Simulation summary

Formula & Space group & Case & Functional & Remark & Result & measured \\
\hline
Bi$_3$O$_7$Sn & C222$_1$, no. 20 & - & PBEsol & - & average volume per atom 14.5 Å³/atom & - \\
Co$_3$IrSb$_4$Ti$_4$ & P-43m, no. 215 & - & r2SCAN & - & effective mass of electrons 1.71 m0 & - \\
chalcopyrite-type CuN$_2$P & - & -0.8% biaxial strain in the (100) plane & r2SCAN & - & energy difference ΔE with respect to the unstrained lattice 1.483 meV per atom; average in-plane stress (σ$_{xx}$ + σ$_{yy}$)/2 (tensile > 0) -2.820 GPa & - \\
Ge$_6$Si$_5$Sn & C222, no. 21 & - & LDA & - & harmonic mean of the directional hole effective masses 0.129 m0 & - \\
B$_2$Fe$_5$Si & I4/mcm, no. 140 & +0.8% uniaxial strain along [100] & r2SCAN & - & average volume per atom 9.9 Å³/atom & - \\
Lu$_4$N$_4$PdPt & Cmmm, no. 65 & - & PET-OMat-S (machine-learned potential) & - & bulk modulus K 157 GPa & - \\
bismuth sulfide (Bi$_2$S$_3$) & Pccn, no. 56 & +0.8% biaxial strain in the (001) plane & HSE06 & - & theoretical electronic band gap 2.44 eV & unstrained Bi2S3 (Pnma): band gap = 1.3 eV (298 K) \\
Mg8SSe7 & P3m1 & -3% biaxial strain in the (0001) plane & PBEsol & - & average volume per atom 24.9 Å³/atom & - \\
Ag$_4$CaP$_2$ & R-3m, no. 166 & - & PBEsol+D3(BJ) & - & N(E) within ~0.2 eV of E$_F$ 0.112 states/eV per atom & - \\
Ag2TlNbO4 & I-42m & - & LDA & - & enthalpy of formation -1.47 eV per atom & - \\
Hf$_3$S$_2$SeTe$_3$ & R3, no. 146 & - & LDA & doubtful: it includes the strain energy of another functional's geometry & enthalpy of formation -1.18 eV per atom & - \\
Pt$_2$Se$_5$Te$_3$Zr$_2$ & Pm, no. 6 & -0.8% uniaxial strain along [010] & rev-vdW-DF2 & - & N(E) within ~0.4 eV of E$_F$ 0.259 states/eV per atom; energy difference ΔE with respect to the unstrained lattice 0.489 meV per atom; σ (uniaxial, tension positive) -0.761 GPa & - \\
Cd3ZnS4 & R-3m & - & r2SCAN & - & average volume per atom 19.3 Å³/atom & - \\
Fe$_2$N$_3$NaSr$_2$ & C2/c, no. 15 & -4.5% uniaxial strain along [100] & HSE06 & - & theoretical electronic band gap 1.72 eV & - \\
C$_{16}$H$_{12}$N$_2$O$_8$PtS$_4$ & P-1, no. 2 & at 2 GPa & HSE06+D3(BJ) & doubtful: the cell isn't fully relaxed & theoretical electronic band gap 1.93 eV & - \\
Pt$_6$Ta$_7$ & R-3m, no. 166 & - & HSE12s & - & N(E) within ~0.4 eV of E$_F$ 0.517 states/eV per atom & - \\